Crystal, Case, Theory, Remark, Net Ir growth per cycle (100 °C) [atoms/nm²]
thermal atomic layer deposition of iridium on the Ir(100) surface from Ir(EtCp)(cod) followed by O3 and then H2, "doses: 10 Pa for 2 s then 100 Pa for 10 s then 100 Pa for 10 s, with 5 s purges, cod: 1,5-cyclooctadiene", a mean-field microkinetic model on optB88-vdW//rev-vdW-DF2 (worse than guessing on published processes), "this model missed its lab check; the model has no sink for the precursor's carbon, so any that stays limits growth; no growth of Ir, with solid C favoured; that may be false, as this functional puts deposition too far uphill", 0.00